With AK13, we obtain for Al₂Cd₃S₅Se (R3) a hole mass (harmonic mean over directions) of 2.242 m_e.
With MS2, we obtain for Hg3SeTe2 (I-4m2) (+1.2% shear strain between [100] and [001]) an energy relative to the unstrained cell of 0.282 meV/atom and a shear stress of 0.237 GPa.
Calculations on CoCaS₂O₈ (C2/m) (+0.5% uniaxial strain along [100]) with GGA-PBEsol yield a largest spin moment on one atom of 2.609 μB, an energy relative to the unstrained cell of -0.004 meV/atom and a uniaxial stress, positive in tension of 0.350 GPa.
Calculations on MnPtO3 (R-3) with GGA-PBEsol yield a net moment of 0.0 μB/atom.
Calculations on L12 Pt₃Ti (Pm3̄m) with r²SCAN yield a calculated band gap of 0.0 eV.
With HSE, we obtain for FeIr2Al4 (P42/mmc) a calculated band gap of 0.0 eV.
Calculations on MgSnO2 (Pmn21) (on the lattice of CdSnO2) with r²SCAN yield a hole mass (harmonic mean over directions) of 1.149 m_e.
With SG4, we obtain for In₂SnSe₄ (R3m) (R3m order with 30% unlike pairs) a density of states within about 0.4 eV of the Fermi level of 0.187 states/eV per atom.
With GGA-PBEsol, we obtain for Ga₂NiIr₂CrTi₂ (P4̄m2) an elastic constant C44 of 122.0 GPa, a Poisson's ratio (Hill average) of 0.346, a longitudinal speed of sound in a polycrystal of 5.258 km/s, a transverse speed of sound in a polycrystal of 2.554 km/s and an elastic Debye temperature of 359.4 K.
With HSEsol, we obtain for InTa₇ (Cmmm) (at 9 GPa) a calculated band gap of 0.0 eV.
With r²SCAN, we obtain for PbCdAu₂S₄ (Pmn2₁) a calculated band gap of 0.3 eV.
Calculations on Mo15Co (Pm-3m) (+1.5% uniaxial strain along [111], other dimensions held) with GGA-PBEsol yield a mean distance to the nearest neighbour of 2.699 Å, a shortest distance from Co to its first shell of neighbours of 2.702 Å and a longest distance from Co to its first shell of neighbours of 2.738 Å.
With revTPSS, we obtain for NiRuSc₂ (P4/mmm) a density of states within about 0.2 eV of the Fermi level of 0.358 states/eV per atom and a mean Fermi velocity of 4.356 10⁵ m/s.
With GGA-PBEsol, we obtain for MgHg2Be2Te5 (I-4m2) a bulk modulus of 47 GPa.
Calculations on carbon disulfide (R3̄c) (at 1 GPa) with HSE06+D3 yield a calculated band gap of 3.8 eV.
With HSE06+D3, we obtain for Sn₃CdMg₂O₆ (Cm) (+6.75% shear strain between [100] and [010]) a mean electron mass of 0.29 m_e.